Computed values

Within PBEsol, Rh(111) under 1.5% of biaxial tension is found to have a d-band centroid of outermost-layer Rh measured from the Fermi level of -1.77 eV.